formula; method; remark; D_0 [eV]
HfCl₄(NH₃)(g) dissociating to HfCl₄(g) and NH₃(g); PBE0-D3(BJ)//ωB97X-D3(BJ); not checked against measurements; 0.95